Calculated properties

crystal  system  theory  remark  angle of its flight from the normal (as the HfF4 comes clear) [degrees]  kinetic energy of its lateral motion (as the HfF4 comes clear) [eV]  kinetic energy of its rotation and vibration (as the HfF4 comes clear) [eV]  kinetic energy of the slab (as the HfF4 comes clear) [eV]  largest displacement in the slab (as the HfF4 comes clear) [Å]
fluorinated monoclinic HfO2(-111), with 18.3 F per nm², then modified (O replaced by 2 F: 2.3 per nm²)  recoil ejection of HfF2 from the surface, one run with HfF2 recoiling as a unit at an initial 10.04 eV along the outward normal, bound to the surface by 5 Hf–F bonds, its Hf starting 1.52 Å below the uppermost atom, 1.31 nm² supercell at 0 K  r²SCAN molecular dynamics  may be off, as the trajectory didn't conserve energy well  45  0.83  2.05  2.00  2.10